Simulation summary

With hybrid DFT (HSE06), we obtain for monoclinic InPd$_{2}$ [C2/m] a bulk modulus K of 140 GPa. Calculations on tetragonal MgGaFe$_{6}$ [P4/mmm] with SevenNet-0 (machine-learned potential) yield a bulk modulus K of 134 GPa. With MACE-MPA-0 (machine-learned potential), we obtain for rhombohedral La$_{3}$YO$_{6}$ [R$\bar{3}$] a bulk modulus K of 84 GPa. With MACE-MPA-0 (machine-learned potential), we obtain for Mn3Co3Al5Ge [Cmm2] a bulk modulus K of 138 GPa. With SevenNet-0 (machine-learned potential), we obtain for orthorhombic Fe$_{5}$B$_{2}$ [Cmmm] a bulk modulus K of 240 GPa. Calculations on monoclinic Cd$_{3}$PCl$_{3}$ [Pm] (on the lattice of Cd3AsCl3) with DFT-PBEsol yield a bulk modulus K of 17 GPa. With DFT-PBEsol, we obtain for orthorhombic VTaTi$_{2}$Ge$_{2}$ [Immm] a bulk modulus K of 161 GPa. Calculations on Cd2Al2SiGeO8F2 [C2] with DFT (r2SCAN) yield a bulk modulus K of 141 GPa.